formula & symmetry & theory & remark & formation energy from the elements [eV atom⁻¹] & expt. \\
\hline
Sc2CoZn4Pb4 & Pmm2 & PBEsol & doubtful: it includes the strain energy of another functional's geometry & -0.07 & - \\
Ca2TiSnO6 & P4/mmm & PBEsol & doubtful: it includes the strain energy of another functional's geometry & -2.65 & - \\
In2AlP2As & P-3m1 & PET-MAD-S 1.6 (machine-learned potential) & - & -0.18 & - \\
Zn$_{2}$SmNd & No. 225 & PBEsol & - & -0.27 & - \\
VOClBr & Imm2 & PBE+D3(BJ) & - & -1.58 & - \\
PrCoMnSi2 & I-4m2 & PBEsol & - & -0.64 & - \\
AuAlOSe & No. 129 & PBEsol & - & -1.28 & - \\
NaAgCl$_{2}$ & No. 123 & SevenNet-0 (machine-learned potential) & - & -1.21 & - \\
eta2-AlCu & C2/m & revTPSS & doubtful: it includes the strain energy of another functional's geometry & -0.20 & formation enthalpy -9.8 kcal/mol (298 K) \\
MgCdZn2O4 & Pm & WC & - & -1.71 & - \\
Bi2ScAlO6 & P4/mmm & vdW-DF-cx & - & -2.39 & - \\
ScGa3B3 & R3m & TPSS & doubtful: it includes the strain energy of another functional's geometry & 0.26 & - \\
V2TaNbC4 & C2/m & PBE & doubtful: it includes the strain energy of another functional's geometry & -0.53 & - \\
InB$_{5}$N$_{4}$P$_{2}$ & No. 38 & LDA & doubtful: it includes the strain energy of another functional's geometry & -0.10 & - \\
CSiO$_{4}$ & No. 164 & RPBE & - & -1.27 & - \\
In$_{3}$Li$_{5}$O$_{4}$ & No. 12 & SCAN & doubtful: it includes the strain energy of another functional's geometry & -1.33 & - \\
Cs$_{3}$LuCl$_{3}$Br$_{3}$ & No. 160 & PBE & - & -2.12 & - \\
Pd$_{3}$Cu$_{3}$Sn$_{2}$ & No. 166 & r²SCAN & doubtful: it includes the strain energy of another functional's geometry & -0.25 & - \\
Si$_{2}$CGe & No. 115 & rev-vdW-DF2 & - & 0.31 & - \\
GeSiN2O & Cc & PBEsol & - & -1.20 & - \\
ordered Ge$_{0.6}$Sn$_{0.4}$Te & No. 12 & PBEsol & - & -0.15 & - \\
MnFe$_{2}$PdNi$_{8}$ & No. 99 & WC & doubtful: it includes the strain energy of another functional's geometry & -0.07 & - \\
In3P2As & Imm2 & r²SCAN & - & -0.37 & - \\
CuSn$_{5}$O$_{6}$ & No. 8 & LAK & doubtful: it includes the strain energy of another functional's geometry & -1.32 & - \\